Q: What does r²SCAN give for substitutional barium on the hafnium site neighboring a fluorine interstitial defect in monoclinic hafnia (#14) (remark: Ba_Hf–F_i can rearrange into a lower defect)?
A: The metastable double acceptor level (-1/-2) above Ev is 1.61 eV and the metastable triple acceptor level (-2/-3) above Ev is 1.20 eV.